RPBE ΔSCF on r2SCAN+rVV10 geometries predicts that a surface Co atom (bonded to 7 Si, and to S of the adsorbate; 0.3 Å below the adsorbate-free surface's top heavy atom) beside intact adsorbed H2S on bare CoSi2(111), ending in a Si-Co-Si trilayer (coverage 0.91 per nm²) (remark: its lab check passed, but had no case like this; its calibration, in a metal, may not carry over; at best metastable, as a reacted form is lower) has a core-level Co 2p3/2 binding energy (from the Fermi level, calibrated to one measured line) of 778.45 eV. r2SCAN ΔSCF on r2SCAN+rVV10 geometries predicts that a surface Co atom (bonded to 9 Co, and to C of the adsorbate; 0.2 Å above the adsorbate-free surface's top heavy atom; one of 2 alike) beside intact adsorbed Mo(CO)6 on bare Co(0001) (coverage 1.19 per nm²) (remark: its lab check passed, but had no case like this; its calibration, in a metal, may not carry over; at best metastable, as a reacted form is lower; about the mean of a spin-split line) has a core-level Co 2p3/2 binding energy (from the Fermi level, calibrated to one measured line) of 778.32 eV.